CoMnS3(100) [P21/m], 11.3 Å film
functional: HSE06
D(E) averaged from about 0.2 eV below to about 0.2 eV above E_F: 0.132 states/eV per atom
spin polarization P close to the Fermi level: 100 %
largest atomic spin magnetic moment: 3.538 μ_B

ScZnIn2, thin film exposing the (001) face, about 7 Å thick ({0001} on the underlying hexagonal axes), with Mg for the outermost In
functional: PBEsol
D(E) averaged from about 0.2 eV below to about 0.2 eV above E_F: 0.756 states/eV per atom